Within HSE06 hybrid DFT, a 2D sheet of GeI4Zn is found to have a computed minimum vertical band gap of 2.758 eV.

Ba2O6TiZr [Pmm2, no. 25] (ε_biax = +2% in the (001) plane) was studied in GGA-PBE, where its strain energy Es equals 9.792 meV per atom and its mean in-plane normal stress in the tension-positive convention equals 5.525 GPa.